MgYNi2Ga2 in P-3m1, (11-20) surface, 8.3 Å film by PBEsol => surface formation energy 1.5 J/m^2
Li4Ba2As3P in Amm2 by LDA => enthalpy of mixing ΔH_mix from the I4/mmm end members Li2BaAs2 and Li2BaP2 4.673 meV atom⁻¹
Zn2MnN3(110) surface in #36, 9.4 Å thin film by PBEsol (remark: not the ground state) => surface formation energy 1.5 J/m^2
akimotoite (MgSiO3) in R-3, Rh substituting for Mg, 1 in 14 by r2SCAN => cell length a 4.734 angstrom, unit-cell edge length c 13.66 angstrom, average distance from the dopant site to its 6 nearest neighbors 2.146 angstrom, ΔV_atom/V_atom 0.828 %